Computed values

Mn7Ru (space group I4/mmm), on the lattice of V7Ru by PBEsol → net magnetization 1.3 μB per atom